DFT results

compound  symmetry  case  method  result
Pb6S2SeTe3  Pmmm, #47  -0.75% (001) biaxial strain  PET-OMat-S (machine-learned potential)  E_strain 0.887 meV atom⁻¹; average in-plane normal stress (+ tensile, − compressive) -0.599 GPa
Ga4TeSeS2  -  sheet, uniaxially strained by +1.5% along a shortest lattice vector  PBEsol  in-plane transverse strain -0.375 %